We ran DFT (PBEsol) on orthorhombic nickel monosilicide (Pnma, orthorhombic) ((001) in-plane biaxial strain of +1%) and found that its mean density of states in a window of roughly ±0.2 eV centred on E_F is 0.248 states/eV per atom, its strain energy E_s is 2.631 meV atom⁻¹ and its mean in-plane normal stress in the tension-positive convention is 3.418 GPa.
When SrBeTiPb2 (P4/nmm, tetragonal) ((001) in-plane biaxial strain of +0.75%) is calculated with DFT (PBEsol) (remark: doubtful), the mean density of states in a window of roughly ±0.2 eV centred on E_F is 0.674 states/eV per atom and the highest spin magnetic moment among all atomic sites is 0.861 μ_B.
We ran rev-vdW-DF2 on palladium silicide (P6_3/mmc, hexagonal) and found that its mean density of states in a window of roughly ±0.2 eV centred on E_F is 0.475 states/eV per atom.
When NbSnPtS6 (Cm, monoclinic) ((010) in-plane biaxial strain of -2.4%) is calculated with vdW-DF-cx, the mean density of states in a window of roughly ±0.2 eV centred on E_F is 0.428 states/eV per atom.
We ran r²SCAN+rVV10 on ordered GaAs0.5Sb0.5 (R3m, rhombohedral) and found that its mean density of states in a window of roughly ±0.2 eV centred on E_F is 0.015 states/eV per atom.
We ran r2SCAN meta-GGA on Hf3Nb2N5 (R-3m, rhombohedral) (+1% axial strain along [1-100] at fixed cross-section) and found that its mean density of states in a window of roughly ±0.2 eV centred on E_F is 0.343 states/eV per atom, its strain energy E_s is 1.675 meV atom⁻¹ and its uniaxial stress σ (positive in tension) is 4.946 GPa.
When RuCoNiSi6 (P3m1, trigonal) ((0001) in-plane biaxial strain of +1%) is calculated with DFT (PBE), the mean density of states in a window of roughly ±0.2 eV centred on E_F is 0.367 states/eV per atom.
When InSb (P4/mmm) (on the lattice of BiSb) is calculated with DFT (PBE), the mean density of states in a window of roughly ±0.2 eV centred on E_F is 0.618 states/eV per atom.
When 1T-platinum ditelluride ((10-10) in-plane biaxial strain of +2%) is calculated with DFT-LDA, the mean density of states in a window of roughly ±0.2 eV centred on E_F is 0.425 states/eV per atom, the strain energy E_s is 7.101 meV atom⁻¹ and the mean in-plane normal stress in the tension-positive convention is 2.343 GPa.
When Ca2AlSb (Amm2, orthorhombic) is calculated with PBE+D3(BJ), the mean density of states in a window of roughly ±0.2 eV centred on E_F is 0.694 states/eV per atom and the mean carrier speed at the Fermi energy is 3.259 10⁵ m/s.
We ran revTPSS on ZrCd2 (I4/mmm) (-1.5% biaxial strain in the (001) plane) and found that its mean density of states in a window of roughly ±0.2 eV centred on E_F is 0.625 states/eV per atom and its mean carrier speed at the Fermi energy is 5.607 10⁵ m/s.
We ran r²SCAN+rVV10 on CdI2-type titanium ditelluride and found that its mean density of states in a window of roughly ±0.2 eV centred on E_F is 0.397 states/eV per atom and its mean carrier speed at the Fermi energy is 4.024 10⁵ m/s.
When Hf2CSi (Pmmn, orthorhombic) (pressurized to 3 GPa) is calculated with r2SCAN meta-GGA, the mean density of states in a window of roughly ±0.2 eV centred on E_F is 0.220 states/eV per atom.
When WMo (Ama2) (+2.4% biaxial strain in the (010) plane) is calculated with optB88-vdW, the mean density of states in a window of roughly ±0.2 eV centred on E_F is 0.531 states/eV per atom.
When CrNbCN (R3m) is calculated with SCAN (remark: doubtful), the mean density of states in a window of roughly ±0.2 eV centred on E_F is 0.176 states/eV per atom and the DOS spin polarization near E_F is -91.83 %.
When indium monotelluride-II is calculated with AM05, the mean density of states in a window of roughly ±0.2 eV centred on E_F is 0.463 states/eV per atom.
We ran revPBE on a 2D form of V3GeSe8 (biaxially strained in plane by +4.8%) and found that its mean density of states in a window of roughly ±0.2 eV centred on E_F is 0.645 states/eV per atom, its DOS spin polarization near E_F is 23.42 % and its highest spin magnetic moment among all atomic sites is 0.949 μ_B.
We ran DFT (PBE) on LiAu2As2 (I4/mmm, tetragonal) (at the lattice parameters of LiAu2P2) and found that its mean density of states in a window of roughly ±0.2 eV centred on E_F is 0.214 states/eV per atom.
When TaNiGeSi (Pmn2_1, orthorhombic) is calculated with DFT (PBE), the mean density of states in a window of roughly ±0.2 eV centred on E_F is 0.671 states/eV per atom.
When CrB-type yttrium monosilicide (Cmcm, orthorhombic) is calculated with LDA (VWN), the mean density of states in a window of roughly ±0.2 eV centred on E_F is 0.547 states/eV per atom and the mean carrier speed at the Fermi energy is 4.240 10⁵ m/s.
We ran DFT-LDA on RuIrNiCu (Pmm2, orthorhombic) (uniaxially strained by -1.5% along [100]) and found that its mean density of states in a window of roughly ±0.2 eV centred on E_F is 1.005 states/eV per atom and its mean carrier speed at the Fermi energy is 3.026 10⁵ m/s.
We ran DFT (PBEsol) on BaNi2P2 (I4/mmm, tetragonal) ((001) in-plane biaxial strain of +2%) and found that its mean density of states in a window of roughly ±0.2 eV centred on E_F is 0.717 states/eV per atom, its strain energy E_s is 4.602 meV atom⁻¹ and its mean in-plane normal stress in the tension-positive convention is 2.194 GPa.
When Hg3CdS2Te2 (P4/mmm) (at 3 GPa) is calculated with DFT-LDA, the mean density of states in a window of roughly ±0.2 eV centred on E_F is 0.402 states/eV per atom.
We ran r²SCAN+rVV10 on CsAsTe2 (P4/mbm, tetragonal) and found that its mean density of states in a window of roughly ±0.2 eV centred on E_F is 0.654 states/eV per atom.
We ran LAK on rutile-type tungsten dioxide (remark: doubtful) and found that its mean density of states in a window of roughly ±0.2 eV centred on E_F is 0.221 states/eV per atom.
We ran revPBE on CoNiB2 (Amm2, orthorhombic) and found that its mean density of states in a window of roughly ±0.2 eV centred on E_F is 0.512 states/eV per atom and its mean carrier speed at the Fermi energy is 3.381 10⁵ m/s.
We ran r2SCAN meta-GGA on titanium aluminide (P-6m2, hexagonal) (-3% biaxial strain parallel to (0001), zero out-of-plane strain) and found that its mean density of states in a window of roughly ±0.2 eV centred on E_F is 0.972 states/eV per atom and its mean carrier speed at the Fermi energy is 3.511 10⁵ m/s.
When Bi2RuFeO6 (R3, rhombohedral) (uniaxially strained by +2.4% along [0001]) is calculated with r2SCAN meta-GGA, the mean density of states in a window of roughly ±0.2 eV centred on E_F is 0.593 states/eV per atom, the DOS spin polarization near E_F is 3.15 % and the highest spin magnetic moment among all atomic sites is 3.924 μ_B.
We ran DFT (PBEsol) on CoNiSi4 (R-3m) (+1% biaxial strain in the (10-10) plane, other dimensions held) and found that its mean density of states in a window of roughly ±0.2 eV centred on E_F is 0.185 states/eV per atom, its strain energy E_s is 3.265 meV atom⁻¹ and its mean in-plane normal stress in the tension-positive convention is 4.051 GPa.
We ran AM05 on ScAg2 (P6/mmm) (at 3 GPa) and found that its mean density of states in a window of roughly ±0.2 eV centred on E_F is 0.930 states/eV per atom and its mean carrier speed at the Fermi energy is 4.140 10⁵ m/s.
We ran r2SCAN meta-GGA on FeB-type titanium monosilicide (+2.25% biaxial strain parallel to (001), zero out-of-plane strain) and found that its mean density of states in a window of roughly ±0.2 eV centred on E_F is 0.291 states/eV per atom, its strain energy E_s is 15.54 meV atom⁻¹ and its mean in-plane normal stress in the tension-positive convention is 7.519 GPa.
We ran DFT (PBE) on ε-tungsten semicarbide and found that its mean density of states in a window of roughly ±0.2 eV centred on E_F is 0.575 states/eV per atom.